Calculations on crystalline MoW on an amorphous HfO2 substrate, with 2 O/nm² at the interface with r2SCAN meta-GGA (remark: a learned potential made the glass; this method failed its lab check) yield an effective work function of the metal on the dielectric of 4.056 eV.
With r2SCAN meta-GGA, we obtain for crystalline HfZrC2 on an amorphous HfSiO4 substrate (remark: a learned potential made the glass; this method failed its lab check) an effective work function of the metal on the dielectric of 4.651 eV.
With r2SCAN meta-GGA, we obtain for crystalline Mo3Ru on an amorphous ZrO2 substrate, with 7 O/nm² at the interface (remark: a learned potential made the glass; this method failed its lab check) an effective work function of the metal on the dielectric of 4.440 eV.
With r2SCAN meta-GGA, we obtain for largely disordered BeZn on an amorphous HfO2 substrate, with 7 O/nm² at the interface (remark: a learned potential made the glass; this method failed its lab check) an effective work function of the metal on the dielectric of 3.850 eV.
With r2SCAN meta-GGA, we obtain for AlFe on an amorphous ZrO2 substrate (remark: a learned potential made the glass; this method failed a lab check: effective work function on HfO₂) an effective work function of the metal on the dielectric of 3.718 eV.
Calculations on crystalline Nb3TiN4 on an amorphous Al2O3 substrate, with 2 O/nm² at the interface with r2SCAN meta-GGA (remark: a learned potential made the glass; this method failed its lab check) yield an effective work function of the metal on the dielectric of 4.880 eV.
Calculations on IrW on an amorphous SiO2 substrate with r2SCAN meta-GGA (remark: a learned potential made the glass) yield an effective work function of the metal on the dielectric of 4.350 eV, a vacuum work function of the electrode cleaved from the insulator of 4.678 eV and an unrelaxed W_ad of 1.065 J/m2.
Calculations on W3N on an amorphous HfO2 substrate with r2SCAN meta-GGA (remark: a learned potential made the glass; this method failed a lab check: effective work function on HfO₂) yield an effective work function of the metal on the dielectric of 3.917 eV.
Calculations on Ir on an amorphous ZrO2 substrate with r2SCAN meta-GGA (remark: a learned potential made the glass; this method failed a lab check: effective work function on HfO₂) yield an effective work function of the metal on the dielectric of 4.802 eV.
With r2SCAN meta-GGA, we obtain for crystalline MoRe on an amorphous HfO2 substrate, with 2 O/nm² at the interface (remark: a learned potential made the glass; this method failed its lab check) an effective work function of the metal on the dielectric of 4.500 eV.
With r2SCAN meta-GGA, we obtain for largely disordered Al3Nb on an amorphous ZrO2 substrate, with 7 O/nm² at the interface (remark: a learned potential made the glass; this method failed its lab check) an effective work function of the metal on the dielectric of 3.556 eV.
With r2SCAN meta-GGA, we obtain for crystalline Nb3Ta on amorphous ZrO2 (remark: a learned potential made the glass; this method failed its lab check) an effective work function of the metal on the dielectric of 3.587 eV.
Calculations on crystalline Cu on an amorphous ZrO2 substrate, with 2 O/nm² at the interface with r2SCAN meta-GGA (remark: a learned potential made the glass; this method failed its lab check) yield an effective work function of the metal on the dielectric of 4.862 eV.
With r2SCAN meta-GGA, we obtain for BeZr on an amorphous HfO2 substrate (remark: a learned potential made the glass; this method failed a lab check: effective work function on HfO₂) an effective work function of the metal on the dielectric of 3.475 eV.
With r2SCAN meta-GGA, we obtain for largely disordered BaMg on an amorphous Al2O3 substrate, with 2 O/nm² at the interface (remark: a learned potential made the glass; this method failed its lab check) an effective work function of the metal on the dielectric of 2.774 eV.
With r2SCAN meta-GGA, we obtain for crystalline NbW on an amorphous ZrO2 substrate, with 2 O/nm² at the interface (remark: a learned potential made the glass; this method failed its lab check) an effective work function of the metal on the dielectric of 3.858 eV.
Calculations on crystalline Ta3HfC4 on an amorphous HfO2 substrate with r2SCAN meta-GGA (remark: a learned potential made the glass; this method failed its lab check) yield an effective work function of the metal on the dielectric of 3.836 eV.
With r2SCAN meta-GGA, we obtain for Zr3Co on an amorphous SiO2 substrate (remark: a learned potential made the glass) an effective work function of the metal on the dielectric of 3.586 eV, a vacuum work function of the electrode cleaved from the insulator of 3.238 eV and an unrelaxed W_ad of 2.814 J/m2.
Calculations on crystalline Au3W on amorphous ZrO2 with 2 O/nm² between them with r2SCAN meta-GGA (remark: a learned potential made the glass; this method failed its lab check) yield an effective work function of the metal on the dielectric of 4.729 eV.
Calculations on crystalline Ti3ZrN4 on an amorphous ZrO2 substrate, with 7 O/nm² at the interface with r2SCAN meta-GGA (remark: a learned potential made the glass; this method failed its lab check) yield an effective work function of the metal on the dielectric of 4.977 eV.
Calculations on crystalline W3ScN4 on an amorphous HfO2 substrate, with 7 O/nm² at the interface with r2SCAN meta-GGA (remark: a learned potential made the glass; this method failed its lab check) yield an effective work function of the metal on the dielectric of 4.990 eV.
Calculations on crystalline Cr3V on amorphous ZrO2 with 7 O/nm² between them with r2SCAN meta-GGA (remark: a learned potential made the glass; this method failed its lab check) yield an effective work function of the metal on the dielectric of 4.247 eV.
With r2SCAN meta-GGA, we obtain for NiSi on an amorphous HfSiO4 substrate (remark: a learned potential made the glass; this method failed a lab check: effective work function on HfO₂) an effective work function of the metal on the dielectric of 4.359 eV.
Calculations on TaSi on amorphous HfO2 with r2SCAN meta-GGA (remark: a learned potential made the glass; this method failed a lab check: effective work function on HfO₂) yield an effective work function of the metal on the dielectric of 4.005 eV.